Calculated properties

## NaLi2In6 (space group Immm)
r2SCAN meta-GGA results
CIE L*: 85
CIE a*: -3
b* value: -3
C* (CIELAB color): 4

## Rb4PbPa3O12 (space group Im-3m)
r2SCAN meta-GGA results
CIE L*: 40
CIE a*: 0.00
b* value: -12
C* (CIELAB color): 12

## SrPd6Si6 (space group Ibam)
r2SCAN meta-GGA results
CIE L*: 77
CIE a*: 0.00
b* value: 2
C* (CIELAB color): 2

## V6Mo5As (space group Immm)
r2SCAN meta-GGA results
CIE L*: 81
CIE a*: 2
b* value: 0.00
C* (CIELAB color): 2